DFT results

At the r²SCAN+rVV10 level, P-43m Cu3TaTe4(100) on C2/m Ga2O3(100) shows an interface separation energy of 0.43 J/m2.
According to r²SCAN+rVV10, tetragonal NbAs(001) on top of cubic ZrMo₂(100) (remark: the work of separation and contact potential missed their lab checks) has an interface separation energy of 3.12 J/m2 and a contact potential Vc of 0.46 eV.
According to r²SCAN+rVV10, trigonal SrMg₂N₂(101̄1) on top of SiO₂(001) (P4₁2₁2) has an interface separation energy of 1.83 J/m2 and an interfacial dipole of -3.76 eV.
At the r²SCAN+rVV10 level, hexagonal CuS(0001) on top of rhombohedral Bi₂Te₃(0001) (remark: this method failed a lab check: work of separation) shows an interface separation energy of 0.32 J/m2.
At the r²SCAN+rVV10 level, orthorhombic TaB(010) on top of cubic LaS(100) shows an interface separation energy of 1.66 J/m2, a minimum atom–atom distance between film and substrate of 2.64 Å and a contact potential Vc of 2.97 eV.
At the r²SCAN+rVV10 level, hexagonal Nb₃S₄(101̄0) on top of tetragonal Pb₂ZrTiO₆(100) [perovskite (110)] (remark: this method failed a lab check: work of separation) shows an interface separation energy of 1.23 J/m2.
At the r²SCAN+rVV10 level, trigonal SiO₂(011̄1) on top of cubic RbH(110) shows an interface separation energy of 0.66 J/m2 and an interfacial dipole of -0.05 eV.
According to r²SCAN+rVV10, tetragonal NbP(001) on top of cubic InSb(100) (remark: this method failed a lab check: work of separation) has an interface separation energy of 1.45 J/m2.
According to r²SCAN+rVV10, Pm-3m TmAu(110) on Ia-3d Y3Al5O12(110) (remark: this method failed a lab check: work of separation) has an interface separation energy of 2.47 J/m2.
At the r²SCAN+rVV10 level, tetragonal ScVO₄(101) on top of tetragonal BaAu₂O₄(112) shows an interface separation energy of 1.30 J/m2 and an interfacial dipole of -0.62 eV.
According to r²SCAN+rVV10, tetragonal TaP(001) on top of orthorhombic GeSe(100) (remark: this method failed a lab check: work of separation) has an interface separation energy of 0.97 J/m2.
According to r²SCAN+rVV10, trigonal SiTe₂(101̄0) on top of cubic ZnSe(110) (remark: this method failed a lab check: work of separation) has an interface separation energy of 0.13 J/m2.